When PbMgSeTe (P3m1) is calculated with revTPSS, the V/N is 35.0 A^3/atom.
We ran HSE06@PBE on Hf3SiO8 (Immm) and found that its calculated E_g^dir is 4.610 eV.